Computed values

| compound | symmetry | system | method | remark | result |
|---|---|---|---|---|---|
| gamma-titanium aluminide(110) surface | - | 14.0 Å thick film | DFT-PBE | - | surface energy 1.65 J/m² |
| Ir3Ge7-type molybdenum antimonide | - | As-on-Sb substitution (4-fold site), As doping level: 7.14% | DFT-PBE | doubtful | density of states within about 0.4 eV of the Fermi level 0.723 states/eV per atom |
| ordered Ga0.75Al0.25As0.25Sb0.75 | R3m | neutral As vacancy, 32-atom supercell, elemental reference states | PBEsol+D3(BJ) | doubtful: it includes the strain energy of another functional's geometry | formation energy 3.20 eV |
| δ′-NbN | P63/mmc | (10-10) surface, 5.1 Å film | DFT-PBEsol | - | surface energy 2.50 J/m² |
| ordered W0.5Mo0.5Si2(110) surface | P4/mmm | 9.0 Å thick film | optB88-vdW | - | density of states within about 0.2 eV of the Fermi level 0.446 states/eV per atom |
| CaMg2Bi2(0001) surface | P-3m1 | 7.6 Å thick film | PBE0@PBE | - | electron affinity 2.63 eV |
| delafossite copper indium oxide(11-20) surface | R-3m | 10.1 Å thick film | CHGNet 0.3.0 (machine-learned potential) | - | surface energy 0.49 J/m² |
| 3R-gallium selenide | - | S-on-Se substitution (site 2 of 2), substituted fraction x = 1/14 | PET-OMAD-S+D3(BJ) (machine-learned potential) | - | substitution energy -0.41 eV |